First-principles data

When a Ca_Al-Va_N pair in wurtzite aluminium nitride in P63mc, hexagonal (charge +1, spin 1/2, about Cs symmetry, nucleus: Al with 3 N at 1.82 to 1.84 Å, 3.75 Å from the atom with the most spin) is calculated with PBEsol on HSE06 geometries, the ²⁷Al nuclear quadrupole coupling constant (NQCC) is 24.4 MHz and the Voronoi spin population of the atom is 0.063 electrons.